Calculated properties

gaseous SnH3(SMe) (name: trihydrido(methanethiolato)tin) was studied in binary-encounter-Bethe (BEB) theory on G0W0 levels//ωB97X-D3(BJ) (remark: not checked against measurements), where its electron-impact TICS at 70 eV equals 12.6 Å², its electron-impact TICS at 100 eV equals 11.7 Å², its electron-impact TICS at 200 eV equals 8.68 Å², its electron-impact TICS at 500 eV equals 4.82 Å² and its electron-impact TICS at 1000 eV equals 2.86 Å².
Within binary-encounter-Bethe (BEB) theory on G0W0 levels//ωB97X-D3(BJ), gaseous Cu(NH2)2 (name: diamidocopper) (remark: not checked against measurements) is found to have an electron-impact TICS at 70 eV of 9.50 Å², an electron-impact TICS at 100 eV of 9.64 Å², an electron-impact TICS at 200 eV of 8.44 Å², an electron-impact TICS at 500 eV of 5.56 Å² and an electron-impact TICS at 1000 eV of 3.58 Å².
gaseous TeMe(NCO) (name: (isocyanato)(methyl)tellurium) was studied in binary-encounter-Bethe (BEB) theory on G0W0 levels//ωB97X-D3(BJ) (remark: not checked against measurements), where its electron-impact TICS at 70 eV equals 12.9 Å², its electron-impact TICS at 100 eV equals 12.5 Å², its electron-impact TICS at 200 eV equals 9.84 Å², its electron-impact TICS at 500 eV equals 5.76 Å² and its electron-impact TICS at 1000 eV equals 3.49 Å².
gaseous Y(NH2)(OEt)2 (name: amidodiethoxoyttrium) was studied in binary-encounter-Bethe (BEB) theory on G0W0 levels//ωB97X-D3(BJ) (remark: not checked against measurements), where its electron-impact TICS at 70 eV equals 23.7 Å², its electron-impact TICS at 100 eV equals 23.2 Å², its electron-impact TICS at 200 eV equals 18.7 Å², its electron-impact TICS at 500 eV equals 11.1 Å² and its electron-impact TICS at 1000 eV equals 6.72 Å².
Within binary-encounter-Bethe (BEB) theory on G0W0 levels//ωB97X-D3(BJ), gaseous RuI(CO)2 (name: dicarbonyliodoruthenium) (remark: not checked against measurements) is found to have an electron-impact TICS at 70 eV of 17.0 Å², an electron-impact TICS at 100 eV of 16.5 Å², an electron-impact TICS at 200 eV of 13.2 Å², an electron-impact TICS at 500 eV of 7.87 Å² and an electron-impact TICS at 1000 eV of 4.80 Å².
Within binary-encounter-Bethe (BEB) theory on G0W0 levels//ωB97X-D3(BJ), gaseous TiI3 (name: titanium triiodide) (remark: not checked against measurements) is found to have an electron-impact TICS at 70 eV of 19.6 Å², an electron-impact TICS at 100 eV of 18.0 Å², an electron-impact TICS at 200 eV of 13.3 Å², an electron-impact TICS at 500 eV of 7.37 Å² and an electron-impact TICS at 1000 eV of 4.37 Å².
Within binary-encounter-Bethe (BEB) theory on G0W0 levels//ωB97X-D3(BJ), gaseous RhCl(NH2) (name: amidochlororhodium) (remark: not checked against measurements; a ground state's spin is unsure) is found to have an electron-impact TICS at 70 eV of 13.1 Å², an electron-impact TICS at 100 eV of 12.7 Å², an electron-impact TICS at 200 eV of 10.2 Å², an electron-impact TICS at 500 eV of 6.08 Å² and an electron-impact TICS at 1000 eV of 3.70 Å².
gaseous AsMe2 (name: dimethylarsenic) was studied in binary-encounter-Bethe (BEB) theory on G0W0 levels//ωB97X-D3(BJ) (remark: not checked against measurements), where its electron-impact TICS at 70 eV equals 10.9 Å², its electron-impact TICS at 100 eV equals 10.3 Å², its electron-impact TICS at 200 eV equals 7.76 Å², its electron-impact TICS at 500 eV equals 4.38 Å² and its electron-impact TICS at 1000 eV equals 2.61 Å².
gaseous ZrPh(OMe)3 (name: trimethoxo(phenyl)zirconium) was studied in binary-encounter-Bethe (BEB) theory on G0W0 levels//ωB97X-D3(BJ) (remark: not checked against measurements), where its electron-impact TICS at 70 eV equals 34.4 Å², its electron-impact TICS at 100 eV equals 33.6 Å², its electron-impact TICS at 200 eV equals 26.9 Å², its electron-impact TICS at 500 eV equals 15.9 Å² and its electron-impact TICS at 1000 eV equals 9.69 Å².
gaseous Li(OH) (name: hydroxolithium) was studied in binary-encounter-Bethe (BEB) theory on G0W0 levels//ωB97X-D3(BJ) (remark: not checked against measurements), where its electron-impact TICS at 70 eV equals 4.57 Å², its electron-impact TICS at 100 eV equals 4.45 Å², its electron-impact TICS at 200 eV equals 3.59 Å², its electron-impact TICS at 500 eV equals 2.15 Å² and its electron-impact TICS at 1000 eV equals 1.31 Å².
Within binary-encounter-Bethe (BEB) theory on G0W0 levels//ωB97X-D3(BJ), gaseous SiMe2F(NHSiMe3) (name: fluorodimethyl(trimethylsilylamino)silane) (remark: not checked against measurements) is found to have an electron-impact TICS at 70 eV of 25.3 Å², an electron-impact TICS at 100 eV of 24.7 Å², an electron-impact TICS at 200 eV of 19.6 Å², an electron-impact TICS at 500 eV of 11.5 Å² and an electron-impact TICS at 1000 eV of 6.94 Å².
Within binary-encounter-Bethe (BEB) theory on G0W0 levels//ωB97X-D3(BJ), gaseous In(OEt)3 (name: triethoxoindium) (remark: not checked against measurements) is found to have an electron-impact TICS at 70 eV of 27.2 Å², an electron-impact TICS at 100 eV of 27.0 Å², an electron-impact TICS at 200 eV of 22.2 Å², an electron-impact TICS at 500 eV of 13.4 Å² and an electron-impact TICS at 1000 eV of 8.26 Å².
gaseous GeMeBr2 (name: dibromo(methyl)germanium) was studied in binary-encounter-Bethe (BEB) theory on G0W0 levels//ωB97X-D3(BJ) (remark: not checked against measurements), where its electron-impact TICS at 70 eV equals 15.4 Å², its electron-impact TICS at 100 eV equals 14.4 Å², its electron-impact TICS at 200 eV equals 10.7 Å², its electron-impact TICS at 500 eV equals 5.94 Å² and its electron-impact TICS at 1000 eV equals 3.52 Å².
Within binary-encounter-Bethe (BEB) theory on G0W0 levels//ωB97X-D3(BJ), gaseous Ni(OH)(dmap) (name: (1-dimethylamino-2-propoxo)(hydroxo)nickel) (remark: not checked against measurements) is found to have an electron-impact TICS at 70 eV of 23.1 Å², an electron-impact TICS at 100 eV of 23.4 Å², an electron-impact TICS at 200 eV of 19.9 Å², an electron-impact TICS at 500 eV of 12.4 Å² and an electron-impact TICS at 1000 eV of 7.77 Å².